Simulation summary

DFT-PBEsol gives Fe replacing Zn in chalcopyrite ZnGeAs2 (I-42d) (1 of 8 replaced) a theoretical gap between the highest occupied and lowest unoccupied levels of 0.000 eV.
r2SCAN+rVV10 gives Pb2CdTe3 (Immm) a theoretical gap between the highest occupied and lowest unoccupied levels of 0.000 eV.